Relaxed structures from a DFT study of the ligand transfer F* + SiCl2(CH3)2 → Cl* + SiFCl(CH3)2, which hands Cl to a top Zr atom (originally bonded to 6 F) on β-ZrF4(-111)

They can include metastable forms and reference structures, such as a clean host or a free molecule. Learned potentials proposed many of the starting structures, and made any amorphous part.

A slab (C2Cl2F108H6SiZr27), relaxed in r2SCAN+rVV10 with the first 40 atoms held:
146
Lattice="12.5928 0 0 -5.6259 14.2797 0 0 0 27.5" pbc="T T F"
F 6.562 5.092 6
F 6.148 13.282 6.017
F -0.37 8.184 6.238
F 1.135 10.67 6.421
F 6.27 8.835 6.526
F -0.159 4.394 6.559
F 0.443 13.901 6.705
F 3.51 0.959 6.776
F 0.489 1.557 6.794
F 4.364 11.042 6.801
F -3.847 11.376 6.829
F 8.179 2.036 6.931
F 2.119 6.652 6.933
F -2.265 6.295 7.135
F 5.268 2.695 7.272
Zr 12.093 0.12 7.498
Zr 0.02 9.569 7.461
F -1.667 10.677 7.642
F 10.385 1.208 7.726
Zr 5.885 4.556 7.659
F 4.163 5.598 7.713
Zr 5.387 9.849 7.846
Zr 4.942 0.502 7.925
Zr -1.109 5.087 8.024
F 9.955 3.728 8.215
F 3.912 8.376 8.154
F -2.123 13.208 8.306
F -4.617 13.315 8.34
F 6.993 10.913 8.529
F 7.528 3.866 8.616
F 1.436 8.527 8.563
Zr -3.421 11.593 8.655
F 5.202 13.104 8.728
Zr 8.681 2.07 8.759
F 0.542 6.084 8.799
Zr 2.582 6.747 8.757
F -1.248 8.412 8.835
F 6.688 1.378 8.873
F 6.454 6.139 8.859
F 0.396 10.797 9.154
F 6.278 8.591 9.331
F -0.282 3.62 9.374
F -3.405 9.606 9.402
F 8.811 0.096 9.467
F -0.168 0.95 9.475
F 4.399 10.834 9.535
F 0.054 13.414 9.463
F 4.041 1.558 9.575
F 5.015 3.984 9.57
F 2.647 4.789 9.681
F -1.959 6.074 9.758
F 4.332 6.814 10.074
F 8.296 7.267 10.129
F 10.355 2.156 10.171
F -1.762 11.546 10.171
F 2.149 12.141 10.181
F 1.728 2.498 10.378
Zr -2.415 7.994 10.416
Zr 4.076 12.694 10.386
F -4.27 12.042 10.617
Zr 6.248 7.138 10.719
F 7.939 2.648 10.792
Zr 3.618 3.167 10.767
F 1.871 7.261 10.808
Zr 0.135 11.921 10.833
Zr -0.322 2.309 10.959
F -0.48 7.88 11.147
F 5.962 12.756 11.106
F 6.796 5.163 11.223
F 0.793 9.948 11.439
F 5.642 8.98 11.596
F 5.591 2.805 11.655
F -0.841 4.261 11.721
F -2.519 9.367 11.835
F -0.489 13.801 11.845
F 0.293 0.476 11.869
F 3.749 14.073 11.901
F 4.013 11.326 11.994
F 9.234 4.319 12.118
F -2.539 6.719 12.132
F 3.454 1.716 12.204
F 3.504 4.613 12.153
F 3.122 8.941 12.188
F -3.108 13.624 12.322
F 5.05 6.662 12.426
F 7.475 7.389 12.399
F 10.863 1.944 12.511
Zr 7.294 3.621 12.483
Zr 1.081 8.192 12.49
F -1.009 11.438 12.528
F 1.443 12.142 12.491
Zr 7.553 12.767 12.514
F 0.896 2.766 12.65
F 6.304 11.13 13.103
F -3.752 11.181 13.091
F -0.113 6.522 13.195
Zr -1.756 5.163 13.32
Zr 4.731 9.728 13.266
F 8.168 1.999 13.367
F 2.341 6.719 13.389
Zr 4.109 0.047 13.525
F -0.711 8.9 13.559
F 5.603 13.549 13.566
F 5.545 4.226 13.658
F 7.786 5.182 13.836
Zr 9.933 0.721 13.89
F 1.6 9.686 13.932
Zr 4.068 5.722 14.039
Zr -2.096 10.396 14
F 9.119 8.762 14.117
F 6.467 8.873 14.194
F 5.074 1.524 14.257
F -4.712 13.233 14.33
F 2.926 13.486 14.292
F 10.103 3.729 14.379
F 2.717 3.998 14.416
F -0.094 4.35 14.442
F 4.102 8.191 14.362
F 0.276 13.403 14.354
F 2.462 1.127 14.518
Zr 7.789 7.231 14.498
F 3.655 10.966 14.494
F -2.123 12.654 14.487
F 9.802 6.383 14.629
Zr 1.61 11.791 14.557
F -0.542 1.559 14.665
Zr 1.123 2.681 14.747
F 5.899 6.433 14.844
F -0.234 10.985 14.941
F 9.535 1.287 15.626
H 7.082 11.036 15.595
F 3.579 5.92 15.839
F -2.586 10.396 15.821
F 7.905 7.459 16.355
F 1.897 11.953 16.401
H -3.609 13.362 16.523
F 1.202 2.85 16.615
C 6.887 10.784 16.639
H 5.863 10.417 16.739
H 7.572 9.99 16.939
Cl 5.705 13.677 17.088
C -3.798 13.074 17.558
Si 7.128 12.293 17.676
H -3.026 12.367 17.866
H -3.741 13.958 18.195
Cl 6.733 11.828 19.638

A slab (C2Cl2F108H6SiZr27), relaxed in r2SCAN+rVV10 with the first 40 atoms held:
146
Lattice="12.5928 0 0 -5.6259 14.2797 0 0 0 27.5" pbc="T T F"
F 6.562 5.092 6
F 6.148 13.282 6.017
F -0.37 8.184 6.238
F 1.135 10.67 6.421
F 6.27 8.835 6.526
F -0.159 4.394 6.559
F 0.443 13.901 6.705
F 3.51 0.959 6.776
F 0.489 1.557 6.794
F 4.364 11.042 6.801
F -3.847 11.376 6.829
F 8.179 2.036 6.931
F 2.119 6.652 6.933
F -2.265 6.295 7.135
F 5.268 2.695 7.272
Zr 12.093 0.12 7.498
Zr 0.02 9.569 7.461
F -1.667 10.677 7.642
F 10.385 1.208 7.726
Zr 5.885 4.556 7.659
F 4.163 5.598 7.713
Zr 5.387 9.849 7.846
Zr 4.942 0.502 7.925
Zr -1.109 5.087 8.024
F 9.955 3.728 8.215
F 3.912 8.376 8.154
F -2.123 13.208 8.306
F -4.617 13.315 8.34
F 6.993 10.913 8.529
F 7.528 3.866 8.616
F 1.436 8.527 8.563
Zr -3.421 11.593 8.655
F 5.202 13.104 8.728
Zr 8.681 2.07 8.759
F 0.542 6.084 8.799
Zr 2.582 6.747 8.757
F -1.248 8.412 8.835
F 6.688 1.378 8.873
F 6.454 6.139 8.859
F 0.396 10.797 9.154
F 6.271 8.59 9.334
F -0.279 3.617 9.369
F -3.408 9.604 9.402
F 8.816 0.099 9.469
F -0.177 0.941 9.479
F 4.401 10.833 9.536
F 0.039 13.435 9.498
F 4.036 1.568 9.561
F 5.005 3.992 9.563
F 2.638 4.79 9.674
F -1.964 6.073 9.757
F 4.331 6.814 10.076
F 8.288 7.267 10.138
F 10.352 2.162 10.17
F -1.763 11.541 10.169
F 2.15 12.151 10.177
F 1.723 2.491 10.372
Zr -2.42 7.991 10.41
Zr 4.08 12.692 10.385
F -4.264 12.061 10.615
Zr 6.244 7.136 10.723
F 7.935 2.629 10.817
Zr 3.612 3.167 10.767
F 1.868 7.251 10.801
Zr 0.135 11.916 10.838
Zr -0.319 2.308 10.955
F -0.486 7.903 11.136
F 5.962 12.764 11.124
F 6.789 5.161 11.234
F 0.856 9.938 11.411
F 5.585 2.821 11.63
F 5.673 8.989 11.607
F -0.877 4.254 11.709
F -2.539 9.346 11.841
F 0.3 0.485 11.88
F -0.542 13.739 11.912
F 3.748 14.07 11.902
F 4.012 11.324 11.991
F 9.205 4.32 12.132
F 3.501 4.627 12.142
F -2.548 6.714 12.128
F 3.46 1.717 12.192
F 3.146 8.928 12.176
F 5.04 6.678 12.429
F 7.461 7.37 12.416
F -3.103 13.641 12.351
F 10.867 1.937 12.506
Zr 7.267 3.612 12.493
Zr 1.081 8.191 12.474
F -0.957 11.323 12.5
F 1.457 12.143 12.492
Zr -5.023 12.768 12.526
F 0.889 2.814 12.641
F -0.124 6.498 13.147
F 6.29 11.146 13.129
F -3.774 11.151 13.064
Zr -1.774 5.159 13.311
Zr 4.734 9.732 13.262
F 8.173 2.011 13.43
F 2.327 6.731 13.382
Zr 4.093 0.061 13.601
F 5.525 4.241 13.647
F -0.699 8.87 13.557
F 5.601 13.564 13.589
Zr 9.926 0.721 13.873
F 7.769 5.165 13.866
F 1.614 9.677 13.917
Zr 4.056 5.748 14.04
Zr -2.104 10.367 13.982
F 5.243 1.536 14.06
F 9.104 8.735 14.108
F 6.464 8.885 14.23
F -4.692 13.245 14.337
F 2.906 13.506 14.282
F 10.114 3.69 14.369
F 2.7 4.059 14.404
F 4.1 8.194 14.359
F -2.111 12.528 14.381
F 0.276 13.378 14.37
F 2.461 1.211 14.451
F -0.114 4.389 14.46
Zr 7.776 7.222 14.512
F 3.652 10.972 14.494
Zr 1.598 11.774 14.544
F 9.791 6.362 14.635
F -0.496 1.574 14.65
Zr 1.117 2.74 14.739
F 5.882 6.432 14.863
F -0.214 10.95 14.951
F 9.746 1.091 15.704
H 6.974 1.253 15.774
F 3.526 5.994 15.827
F -2.553 10.326 15.812
F 7.899 7.431 16.371
F 1.902 12.005 16.392
F 1.17 2.878 16.615
Cl -1.594 14.275 16.642
C 6.981 1.183 16.861
Cl 4.575 3.276 16.949
H 7.366 0.2 17.14
H 7.662 1.942 17.252
Si 5.286 1.433 17.517
C 5.076 1.241 19.337
H 4.033 1.372 19.626
H 5.406 0.25 19.654
H 5.675 1.989 19.859

A slab (ClF107Zr27), relaxed in r2SCAN+rVV10 with the first 40 atoms held:
135
Lattice="12.5928 0 0 -5.6259 14.2797 0 0 0 27.5" pbc="T T F"
F 6.562 5.092 6
F 6.148 13.282 6.017
F -0.37 8.184 6.238
F 1.135 10.67 6.421
F 6.27 8.835 6.526
F -0.159 4.394 6.559
F 0.443 13.901 6.705
F 3.51 0.959 6.776
F 0.489 1.557 6.794
F 4.364 11.042 6.801
F -3.847 11.376 6.829
F 8.179 2.036 6.931
F 2.119 6.652 6.933
F -2.265 6.295 7.135
F 5.268 2.695 7.272
Zr 12.093 0.12 7.498
Zr 0.02 9.569 7.461
F -1.667 10.677 7.642
F 10.385 1.208 7.726
Zr 5.885 4.556 7.659
F 4.163 5.598 7.713
Zr 5.387 9.849 7.846
Zr 4.942 0.502 7.925
Zr -1.109 5.087 8.024
F 9.955 3.728 8.215
F 3.912 8.376 8.154
F -2.123 13.208 8.306
F -4.617 13.315 8.34
F 6.993 10.913 8.529
F 7.528 3.866 8.616
F 1.436 8.527 8.563
Zr -3.421 11.593 8.655
F 5.202 13.104 8.728
Zr 8.681 2.07 8.759
F 0.542 6.084 8.799
Zr 2.582 6.747 8.757
F -1.248 8.412 8.835
F 6.688 1.378 8.873
F 6.454 6.139 8.859
F 0.396 10.797 9.154
F 6.278 8.593 9.332
F -0.283 3.622 9.378
F -3.406 9.603 9.398
F 8.81 0.095 9.461
F -0.167 0.953 9.475
F 4.396 10.833 9.532
F 0.052 13.416 9.465
F 4.042 1.562 9.571
F 5.017 3.986 9.571
F 2.646 4.788 9.676
F -1.963 6.072 9.757
F 4.332 6.815 10.071
F 8.293 7.266 10.135
F 10.355 2.154 10.173
F -1.764 11.546 10.172
F 2.146 12.142 10.178
F 1.728 2.499 10.378
Zr -2.416 7.991 10.415
Zr 4.073 12.692 10.381
F -4.275 12.04 10.611
Zr 6.247 7.141 10.719
F 7.941 2.642 10.805
Zr 3.618 3.168 10.766
F 1.871 7.261 10.808
Zr 0.132 11.921 10.833
Zr -0.32 2.31 10.962
F -0.482 7.875 11.144
F 5.955 12.766 11.113
F 6.804 5.167 11.224
F 0.79 9.947 11.436
F 5.641 8.985 11.597
F 5.593 2.809 11.657
F -0.843 4.261 11.727
F -2.518 9.366 11.828
F -0.491 13.8 11.848
F 0.289 0.479 11.873
F 3.738 14.074 11.894
F 4.011 11.325 11.988
F 9.235 4.31 12.129
F 3.512 4.622 12.144
F -2.542 6.712 12.133
F 3.458 1.715 12.197
F 3.119 8.943 12.189
F -3.108 13.621 12.31
F 5.049 6.664 12.419
F 7.463 7.4 12.406
F 10.865 1.946 12.515
Zr 7.29 3.629 12.486
Zr 1.075 8.191 12.488
F -1.005 11.436 12.53
F 1.444 12.138 12.488
Zr 7.554 12.764 12.515
F 0.909 2.777 12.654
F 6.294 11.138 13.107
F -3.757 11.179 13.08
F -0.123 6.524 13.196
Zr -1.759 5.159 13.328
Zr 4.73 9.731 13.265
F 8.164 2.014 13.412
F 2.332 6.718 13.386
Zr 4.097 0.04 13.525
F -0.715 8.903 13.554
F 5.579 13.557 13.582
F 5.547 4.235 13.657
F 7.789 5.189 13.837
Zr 9.912 0.722 13.875
F 1.594 9.683 13.934
Zr 4.066 5.737 14.038
Zr -2.104 10.396 14.002
F 9.117 8.757 14.1
F 6.462 8.899 14.225
F 5.067 1.511 14.262
F 4.103 8.176 14.348
F -4.716 13.249 14.318
F 2.895 13.498 14.275
F 10.111 3.71 14.389
F 2.729 4.013 14.4
F -0.089 4.356 14.434
F 0.263 13.393 14.356
F 2.458 1.139 14.5
Zr 7.789 7.24 14.505
F 3.648 10.968 14.486
F -2.134 12.644 14.482
F -0.495 1.563 14.648
F 9.8 6.378 14.637
Zr 1.595 11.785 14.552
Zr 1.139 2.697 14.747
F 5.9 6.439 14.843
F -0.238 10.98 14.951
F 9.7 1.114 15.692
F 3.576 5.93 15.839
F -2.587 10.371 15.817
F 7.898 7.467 16.36
F 1.911 11.957 16.393
Cl 1.22 2.894 17.066
